Calculated properties

Task: estimate the r²SCAN shifted to the HSE06 gap result for LiTlB$_{2}$F$_{8}$ (R$\bar{3}$).
Answer: direct absorption onset at α = 1 μm⁻¹ 7.63 eV, calculated blueshift of the absorption onset from the bandgap 0.44 eV, direct absorption onset at α = 10 μm⁻¹ 7.64 eV, α$_{direct}$ at λ = 589 nm 0.00 per μm and ideal solar conversion efficiency of a 0.5 micron thick PV cell without phonon-assisted absorption 0.0 %

Q: What does r²SCAN give for Ag$_{2}$Ir$_{3}$O$_{8}$ (silver iridium oxide) (C2/m)?
A: The magnetization M is 0.00 μ_B/atom.